r²SCAN run on AlFePr₂N₄ in P2₁/m, (101̄) face finished: surface energy = 1.10 J/m²